When Ta5NbMo6 (Immm) is calculated with r²SCAN, the mean Bader atomic volume of tantalum is 15.6 Å³, the mean Bader atomic volume of niobium is 14.7 Å³ and the mean Bader atomic volume of molybdenum is 17.8 Å³.
We ran HSE on orthorhombic Nd2Ti3O8Cl2 (Pbcn) (remark: 4f levels left out) and found that its calculated smallest direct gap is 4.66 eV.
When tetragonal Hf2FePt9 (P4/mmm) is calculated with r²SCAN, the Hf-5d N(EF) per eV per Hf atom is 0.063, the Fe-3d N(EF) per eV per Fe atom is 0.27 and the Pt-5d N(EF) per eV per Pt atom is 0.38.
We ran r2SCAN+rVV10 on monoclinic SrSnS2 (P2_1/c) and found that its me* along b is 0.15 mₑ, its electron effective mass along a is 1.1 mₑ and its electron effective mass perpendicular to the ab plane is 1.9 mₑ.